GGA-PBEsol run on CrP4 (C2/c) finished: lowest optical vibration at Γ = 164 cm⁻¹, highest vibration at Γ, without the longitudinal shift = 531 cm⁻¹, root-mean-square frequency of the vibrations = 351 cm⁻¹
r2SCAN+rVV10 run on Ca2HgF6 (P-3m1) finished: lowest optical vibration at Γ = 76 cm⁻¹, highest vibration at Γ, with the longitudinal shift = 463 cm⁻¹
r2SCAN+rVV10 run on trigonal RbNa3(SO4)2 (P-3m1) finished: lowest optical vibration at Γ = -137 cm⁻¹, highest vibration at Γ, with the longitudinal shift = 1233 cm⁻¹
r2SCAN+rVV10 run on rhombohedral PbICl (lead chloride iodide) (R-3m) finished: lowest optical vibration at Γ = 29 cm⁻¹, highest vibration at Γ, with the longitudinal shift = 183 cm⁻¹, least principal static permittivity = 7.37